PdNiGe2 (P21/m), -3.6% uniaxial strain along [001], other dimensions held / HISS / computed VBM–CBM gap: 0.00 eV
BaMgCu₂P₂ (No. 164), (101̄0) biaxial strain, ε = +3% / HSE06 / computed VBM–CBM gap: 0.00 eV